DFT results

Experimentally, FeNi (tetrataenite, P4/mmm) has a density of 8.28 g/cm³. PBE predicts that FeNi (Pnma) has a ρ_calc of 8.38 g/cc, a decomposition energy (negative if stable) of 59 meV per atom, an E_coh per atom of 4.84 eV/atom and a density of states at the Fermi level of 0.93 per eV per atom. r2SCAN predicts that Al₆Si₄C₇N₂ (R3̄m, No. 166) (no spin) has a ρ_calc of 3.12 g/cc, an E_coh per atom of 5.87 eV/atom and a density of states at the Fermi level of 0.04 per eV per atom. r2SCAN+rVV10 gives Na2AgLaO3 (P4/mmm) a ρ_calc of 5.22 g/cc and an E_coh per atom of 4.62 eV/atom. r2SCAN+rVV10 predicts that Rb2(OH)Cl (P21/m) has a ρ_calc of 3.18 g/cc, a decomposition energy (negative if stable) of 12 meV per atom and an E_coh per atom of 3.41 eV/atom. r2SCAN predicts that LiBrF6 (Fm-3m) has a ρ_calc of 2.81 g/cc, a decomposition energy (negative if stable) of 53 meV per atom and an E_coh per atom of 2.50 eV/atom. r2SCAN gives RbPd₂O₄ (P2/m, No. 10) a ρ_calc of 5.23 g/cc, a decomposition energy (negative if stable) of -15 meV per atom and an E_coh per atom of 3.70 eV/atom. As measured, Cs3Bi2Br9 (P-3m1) has a density of 4.65 g/cm³. r2SCAN+rVV10 predicts that cesium bismuth bromide (Cs₃Bi₂Br₉) (R32, No. 155) has a ρ_calc of 4.41 g/cc, a decomposition energy (negative if stable) of 72 meV per atom and an E_coh per atom of 2.84 eV/atom. In experiments on MnO(OH) (P21/c), the density is 4.33 g/cm³ (manganite, given as specific gravity). r2SCAN gives gamma-manganese oxyhydroxide (P2₁/c, No. 14) a ρ_calc of 4.32 g/cc, a decomposition energy (negative if stable) of -21 meV per atom and an E_coh per atom of 4.52 eV/atom. r2SCAN gives RbMgAs (P2₁3, No. 198) a ρ_calc of 3.26 g/cc, a decomposition energy (negative if stable) of 169 meV per atom and an E_coh per atom of 2.44 eV/atom. r2SCAN+rVV10 predicts that Li₂TcBr₆ (P3̄1m, No. 162) has a ρ_calc of 4.51 g/cc, a decomposition energy (negative if stable) of 51 meV per atom and an E_coh per atom of 3.12 eV/atom. Measurements on Na2Mg(CO3)2 (R-3) find a density of 2.729 g/cm³ (288 K). r2SCAN+rVV10 gives eitelite Na₂Mg(CO₃)₂ a ρ_calc of 2.81 g/cc, a decomposition energy (negative if stable) of -9 meV per atom and an E_coh per atom of 5.40 eV/atom. r2SCAN+D3 predicts that Ca₂(OH)₄·3H₂O (C2, No. 5) has a ρ_calc of 1.97 g/cc and a decomposition energy (negative if stable) of 13 meV per atom. r2SCAN predicts that CrAs2O7 (P-1) has a ρ_calc of 3.91 g/cc, a decomposition energy (negative if stable) of 18 meV per atom and an E_coh per atom of 4.40 eV/atom. r2SCAN+U+rVV10 predicts that cesium nickel chloride (CsNiCl₃) (P6₃/mmc, No. 194) has a ρ_calc of 3.82 g/cc and a decomposition energy (negative if stable) of -59 meV per atom. r2SCAN gives TmNi2Ge (Pnma) a ρ_calc of 9.80 g/cc, a decomposition energy (negative if stable) of 31 meV per atom and a density of states at the Fermi level of 0.37 per eV per atom. Experiment gives As2O3 (phase not stated) a density of 3.86 g/cm³ (printed as specific gravity) and a cohesive energy of 4.16 eV per atom (heats of formation). r2SCAN+rVV10 predicts that arsenic trioxide (As₂O₃) (Cc, No. 9) (no spin) has a ρ_calc of 4.07 g/cc and an E_coh per atom of 4.22 eV/atom.